{"formula": "tistarite (titanium sesquioxide)", "case": "Ir(Ti) defect, 1 of 16 replaced", "xc": "SCAN+rVV10", "density of states N(E) averaged over approximately E_F ± 0.4 eV [states/eV per atom]": 0.536}